1. Au3As in Pm-3m: GGA-PBEsol mean atomic volume 28.6 Å³/atom
2. Bi4CdZnSr4 in #8, under biaxial strain of +1.2% in the (001) plane: r²SCAN+rVV10 mean atomic volume 34.3 Å³/atom
3. ZrTl2Cl4Br2 in #12: rSCAN electron effective mass m* 1.85 m_0
4. BiAlCsH in #156: r²SCAN (remark: doubtful) orientationally averaged effective hole mass (harmonic average) 0.137 m_0